Simulation summary

rucklidgeite (PbBi$_2$Te$_4$)
functional: r2SCAN+rVV10
in-plane (ab) electron effective mass: 0.15 m_0
electron effective mass along the c axis: 0.71 m_0

titanium nitride fluoride (P4/nmm)
functional: DFT (r2SCAN)
in-plane (ab) electron effective mass: 0.26 m_0

UTaO$_5$ (P222$_1$)
functional: r2SCAN+U
electron effective mass along the c axis: 1.6 m_0
m$_e$*[010]: 2.2 m_0
m$_e$* along a: 13 m_0

Fe₂MgGdO₆ (P1, #1)
functional: r2SCAN+U
conduction-band effective mass at 7° from [110]: 0.61 m_0
electron effective mass m$_e$* at 7° from the (001) normal: 1.2 m_0
conduction-band effective mass at 4° from [1$\bar{1}$0]: 19 m_0

Gd$_6$PoO$_{12}$ (R$\bar{3}$)
functional: DFT (r2SCAN)
in-plane (ab) electron effective mass: 1.1 m_0
electron effective mass along the c axis: 1.9 m_0

iron(III) selenate (R$\bar{3}$)
functional: r2SCAN+U
in-plane (ab) electron effective mass: 12 m_0

Ba$_3$Fe$_2$RhO$_9$ (P$\bar{3}$m1)
functional: r2SCAN+U
in-plane (ab) electron effective mass: 1.2 m_0
electron effective mass along the c axis: 26 m_0

PuOCl (R-3m)
functional: r2SCAN+rVV10
in-plane (ab) electron effective mass: 6.5 m_0

chromium niobate (P2/c)
functional: r2SCAN+U
electron effective mass in a direction tilted 15 degrees from the c axis: 1.1 m_0
m$_e$*[010]: 1.8 m_0
m$_n$* at 15° to the bc-plane normal: 2.9 m_0

silver hexafluorotantalate (C2/m)
functional: DFT (r2SCAN)
m$_e$*[010]: 3.5 m_0
m$_n$* at 9° to the bc-plane normal: 6.3 m_0
electron effective mass in a direction tilted 9 degrees from the c axis: 7.1 m_0

Rb$_3$NiH$_5$ (P4/mbm)
functional: DFT (r2SCAN)
in-plane (ab) electron effective mass: 1.5 m_0
electron effective mass along the c axis: 0.97 m_0

Rb$_2$Cu$_2$PdBr$_6$ (C2/m)
functional: r2SCAN+rVV10
m$_e$*[010]: 1.0 m_0
electron effective mass along the c axis: 3.2 m_0